DFT results

Compound	Case	Method	Shortest adsorbate-to-substrate O–Ru bond distance [Å]	Longest intra-adsorbate O-C bond length [Å]	Internal C-H bond length of the adsorbate [Å]	Internal O-H bond length of the adsorbate [Å]
HCOOH adsorbed on Ru(0001) precovered with 11.8 F per nm²	1.02 nm² cell	rev-vdW-DF2	2.02	1.29	1.10	1.02